## delta-tungsten mononitride, chromium substitutional on tungsten, 1/18 substitution
DFT-PBEsol results
substitution energy: -1.32 eV

## C4 Cr1 Nb1 Ta2 (R3m), manganese substitutional on niobium, 1/4 substitution
PET-OMat-S (machine-learned potential) results
substitution energy: 1.85 eV